InAl2N3(310) (space group Cmc2_1, no. 36), outermost layer InAlN2, subsurface Al; DFT-r2SCAN; surface energy per unit area: 2.06 J/m2
δ-GeS2 (space group I41/acd), (101) surface, ending in S over S and Ge; r2SCAN+rVV10; surface energy per unit area: 0.64 J/m2
CsCl-type CoSi(110) (space group Pm-3m, no. 221), outermost layer CoSi, subsurface CoSi; DFT-r2SCAN; surface energy per unit area: 1.02 J/m2
CsSmS2 (space group R-3m), (10-14) surface, ending in S over CsSm; r2SCAN+rVV10; surface energy per unit area: 0.47 J/m2
Co3Si(10-11) (space group P6_3/mmc, no. 194), outermost layer CoSi, subsurface 2 Co; DFT-r2SCAN; surface energy per unit area: 2.15 J/m2
CsSr2Nb3O10 (space group P4/mmm), (101) surface, ending in half a plane of O over O and Sr; DFT-r2SCAN; surface energy per unit area: 0.82 J/m2
Cs3CoCl5 (space group I4/mcm), (110) surface, ending in half a plane of Cs2Cl2 over Cs; r2SCAN+U+rVV10; surface energy per unit area: 0.32 J/m2
Sr3Si2As4(010) (space group C2/c, no. 15), outermost layer Sr, subsurface SrAs2; r2SCAN+rVV10; surface energy per unit area: 0.83 J/m2
L12 FePd3(110), outermost layer half a layer of FePd, subsurface 2 Pd; DFT-r2SCAN; surface energy per unit area: 1.93 J/m2
orthorhombic TlI(111), outermost layer I, subsurface Tl; r2SCAN+rVV10; surface energy per unit area: 0.33 J/m2
TiSi2O6(110) (space group C2/c, no. 15), outermost layer O, subsurface TiO; DFT-r2SCAN; surface energy per unit area: 0.76 J/m2
NdRu2Ge2 (space group I4/mmm), (001) surface, ending in half a plane of Nd over Ge; DFT-r2SCAN; surface energy per unit area: 1.25 J/m2